First-principles data

HSE06 gives Al_In + H near the interface of amorphous HfO2 on amorphous In2O3 (3.0 Å into the a-In2O3 from interface 1) (remark: one site in one model; the glass itself may hold the carrier; this method missed its lab check) a (+3/+1) charge transition level above the VBM of amorphous In2O3 of 1.46 eV.